Within MACE-MPA-0+D3(BJ) (machine-learned potential), a sheet of AsSeCl (P2₁/m, #11) (1 layer) is found to have a formation energy of -0.39 eV/atom.